The (100) surface of CdZn4Te5 [I-4m2] (8.9 Å film) was studied in GGA-PBE, where its VBM depth below vacuum equals 5.2 eV.
A freestanding sheet of Sb4Se3Te3 [C2/m] (1 layer) was studied in SCAN, where its VBM depth below vacuum equals 5.3 eV.